Simulation summary

Crystal	Space group	Case	Method	Remark	Result
tetragonal MgMnCoPt	P-42m	-	MACE-MPA-0 (machine-learned potential)	-	V/N 14.0 Å³ per atom
orthorhombic TiMoIr2Co4	Amm2	-	r2SCAN meta-GGA	-	ΔEf -0.19 eV per atom
Ge5Si4C	Imm2	-	DFT (PBEsol)	-	V/N 19.1 Å³ per atom
orthorhombic TaMo2WTe8	Imm2	-	rVV10	-	D(E) averaged from about 0.4 eV below to about 0.4 eV above EF 0.368 states/eV per atom
C3H3BrN2O3	P21/m	-	HSE06+D3	-	V/N 12.2 Å³ per atom
orthorhombic Ag2PdO2	Immm	-	r2SCAN meta-GGA	without LO-TO splitting	highest-frequency Γ mode without LO–TO splitting 474 1/cm
tetragonal Cs2Sr2PAs	P4mm	ε_biax = -0.75% in the (001) plane	DFT (PBEsol)	-	V/N 38.3 Å³ per atom
hexagonal MoAu5	P-62m	ε_biax = +1% in the (0001) plane	EAM (force field)	-	V/N 17.3 Å³ per atom